DFT results

Task: estimate the r2SCAN+rVV10 result for a sheet of ordered MoSe0.5Te1.5 (space group Cm, monoclinic) (2 layers) (remark: doubtful).
Answer: hole mass (harmonic mean over directions) 0.680 m_e

Q: What does DFT (PBEsol) give for SrS2O6 (space group R3, rhombohedral) (remark: doubtful)?
A: The hole mass (harmonic mean over directions) is 2.310 m_e.

Task: estimate the DFT-LDA result for ordered In0.4Ga0.6P0.8As0.2 (space group Cm, monoclinic).
Answer: hole mass (harmonic mean over directions) 0.121 m_e

Q: What does DFT (r2SCAN) give for HgRbBr3 (space group C2/m, monoclinic)?
A: The hole mass (harmonic mean over directions) is 1.111 m_e.

Q: What does DFT (r2SCAN) give for K2HgTe2 (space group C2/m)?
A: The hole mass (harmonic mean over directions) is 1.294 m_e.

Q: What does DFT (PBEsol) give for Sn2Sc3LaSr2O12 (space group R3, rhombohedral)?
A: The hole mass (harmonic mean over directions) is 1.932 m_e and the energy of mixing from SrLa2SnO6 and SrSc2SnO6 in the R3 structure is -25.45 meV/atom.

Q: What does r2SCAN+D3(BJ) give for SiBiTe3 (space group R-3, rhombohedral)?
A: The hole mass (harmonic mean over directions) is 0.609 m_e.

Task: estimate the rVV10 result for a sheet of Ga2Mg2S5 (space group P-3m1, trigonal) (2 layers).
Answer: hole mass (harmonic mean over directions) 0.584 m_e

Task: estimate the DFT (PBEsol) result for Hg2Cd3ZnS6 (space group P1, triclinic).
Answer: hole mass (harmonic mean over directions) 0.228 m_e, shear modulus (Hill average) 18.85 GPa, Young's modulus (Hill average) 51.43 GPa, highest zone-centre vibration of the computed cell 307.2 cm⁻¹, energy of mixing from Cd2HgS3 and Zn2HgS3 in the Cmc21 structure 3.746 meV/atom and Poisson's ratio (Hill average) 0.364

Q: What does DFT (r2SCAN) give for Tl4CdHgSi2Te8 (space group P-42m)?
A: The hole mass (harmonic mean over directions) is 0.606 m_e and the energy of mixing from Tl2HgSiTe4 and Tl2CdSiTe4 in the I-42m structure is 0.082 meV/atom.

Q: What does DFT (PBEsol) give for Na2Sc2Ti3SnO12 (space group R3) (remark: doubtful)?
A: The hole mass (harmonic mean over directions) is 4.073 m_e.

Q: What does DFT (PBEsol) give for a sheet of ordered GaSe0.5S0.5?
A: The hole mass (harmonic mean over directions) is 3.203 m_e.

Q: What does DFT (PBEsol) give for ordered Ga0.2Al0.8As0.8Sb0.2 (space group C2, monoclinic)?
A: The hole mass (harmonic mean over directions) is 0.206 m_e.

Task: estimate the DFT (PBEsol) result for RbCl3 (space group P-1, triclinic) (remark: doubtful).
Answer: hole mass (harmonic mean over directions) 2.734 m_e

Q: What does rev-vdW-DF2 give for In2Te5 (space group Cmc21, orthorhombic) (remark: doubtful)?
A: The hole mass (harmonic mean over directions) is 0.355 m_e.

Task: estimate the vdW-DF result for a sheet of InSrBF6 (space group P1, triclinic) (1 layer) (remark: doubtful).
Answer: hole mass (harmonic mean over directions) 1.905 m_e

Task: estimate the DFT (PBEsol) result for Cd6Te4SSe (space group Cm, monoclinic).
Answer: hole mass (harmonic mean over directions) 0.165 m_e and energy of mixing from Cd6S5Se and Cd6Te5Se in the Cm structure 10.81 meV/atom

Task: estimate the DFT-LDA result for ordered Al0.25Ga0.75Te0.5S0.25Se0.25 (space group Cm, monoclinic).
Answer: hole mass (harmonic mean over directions) 0.308 m_e

Q: What does r2SCAN+rVV10 give for ordered Ba0.5Ca0.5B2F8 (space group C2/m, monoclinic) (remark: doubtful)?
A: The hole mass (harmonic mean over directions) is 4.556 m_e.

Task: estimate the DFT (r2SCAN) result for spinel Sn3N4 (remark: doubtful).
Answer: hole mass (harmonic mean over directions) 0.837 m_e

Task: estimate the MVS result for HgCaBr2 (space group R-3m, rhombohedral).
Answer: hole mass (harmonic mean over directions) 1.120 m_e

Task: estimate the optB88-vdW result for LuYCl2Br4 (space group C2, monoclinic).
Answer: hole mass (harmonic mean over directions) 1.211 m_e and energy of mixing from YClBr2 and LuClBr2 in the C2/m structure -0.193 meV/atom

Q: What does vdW-DF give for a sheet of ZrSSe (space group P2/m, monoclinic) (1 layer)?
A: The hole mass (harmonic mean over directions) is 0.194 m_e.

Q: What does r2SCAN+D4 give for AsSeCl (space group P63mc, hexagonal)?
A: The hole mass (harmonic mean over directions) is 0.853 m_e.

Q: What does DFT (PBEsol) give for BiY2SbO6 (space group R3, rhombohedral)?
A: The hole mass (harmonic mean over directions) is 2.495 m_e and the energy of mixing from YBiO3 and YSbO3 in the R3c structure is 15.53 meV/atom.

Q: What does DFT (PBEsol) give for Sr3BaSb2O (space group I4mm, tetragonal)?
A: The hole mass (harmonic mean over directions) is 0.220 m_e, the shear modulus (Hill average) is 25.90 GPa, the Young's modulus (Hill average) is 64.04 GPa, the elastic constant C11 is 84.50 GPa, the elastic constant C12 is 24.87 GPa and the elastic constant C13 is 22.53 GPa.

Q: What does rVV10 give for a sheet of ordered InGaSe2.5Te0.5 (space group Cm, monoclinic) (1 layer)?
A: The hole mass (harmonic mean over directions) is 0.392 m_e.

Q: What does DFT (PBEsol) give for Mg2Cd3SSe4 (space group R3m)?
A: The hole mass (harmonic mean over directions) is 0.320 m_e, the shear modulus (Hill average) is 15.60 GPa, the Young's modulus (Hill average) is 42.49 GPa, the elastic constant C11 is 77.66 GPa and the elastic constant C12 is 41.13 GPa.

Q: What does TASK give for ReRb2I6 (space group Fm-3m, cubic) (remark: not the ground state; doubtful)?
A: The hole mass (harmonic mean over directions) is 1.032 m_e.

Task: estimate the TASK result for PtPdMnO6 (space group P312, trigonal).
Answer: hole mass (harmonic mean over directions) 2.722 m_e and largest spin moment on one atom 3.227 μB

Q: What does DFT (r2SCAN) give for Ga2TlCs3O6 (space group C2/m, monoclinic) (remark: doubtful)?
A: The hole mass (harmonic mean over directions) is 0.873 m_e.

Task: estimate the HSE06+D3 result for a sheet of ordered GaTe0.5S0.5 (space group C2/m, monoclinic) (1 layer) (remark: doubtful).
Answer: hole mass (harmonic mean over directions) 3.181 m_e